Within rev-vdW-DF2//r²SCAN+rVV10, the reaction Sr* + 2 F* + TMEDA(g) → Sr vacancy + SrF2(TMEDA)(g) (TMEDA = tetramethylethylenediamine) at a top Sr atom (originally bonded to 7 F) on SrF2(111) (1.29 nm² cell) (remark: not checked against measurements) is found to have an overall reaction energy, normalized per atom removed of 4.82 eV.